KNaHfO3 (space group C2/c, No. 15) by r²SCAN -> energy above the hull (EAH) 60 meV per atom, cohesive energy E_c 5.55 eV per atom, D_calc 5.01 g cm⁻³, E_form (SOC) -2.743 eV per atom
PuB2O6 (space group C2, No. 5) by HSE06 -> calculated E_g 3.4 eV